Sn₂TeS₃ in #12 by r²SCAN+rVV10 => nearest-neighbour Sn–S distance 2.58 Å, nearest-neighbour Sn–Te distance 2.88 Å
Si2N2O in Cmc21, B on Si's site next to F on O's site by PBE0 (remark: B_Si–F_O(-2) is lower with its parts further apart; the host may rearrange around B_Si–F_O(-2)) => ε(2-/0) − E_v 6.41 eV
Mg₂NbN₃ in #15, niobium monovacancy, at the chemical potential limit most favorable to the defect by r²SCAN with HSE06 band edges (remark: further charges may be stable) => defect formation energy at the valence band maximum (q = -5) 14.86 eV
Cu₆Zn₃Sn₃Se₄S₈ in #8 by r2SCAN => mean atomic volume 20.9 A^3/atom